Calculated properties

| formula | space group | system | method | result |
|---|---|---|---|---|
| Hf2InN | P63/mmc | neutral In interstitial, 32-atom cell, from the pure elements | DFT (r2SCAN) | formation energy 5.17 eV |
| triclinic ordered Hf$_{0.5}$Zr$_{0.5}$S$_{0.75}$Se$_{1.25}$ | P1, no. 1 | substitutional bromine on the selenium site (BrSe) (site 4 of 5), 1 in every 10 substituted | r2SCAN+D3(BJ) | lattice constant a 3.705 Å; lattice constant b 6.429 Å; lattice constant c 12.78 Å; mean distance from the doped site to its 3 nearest neighbours 2.789 Å; change in volume per atom -0.269 % |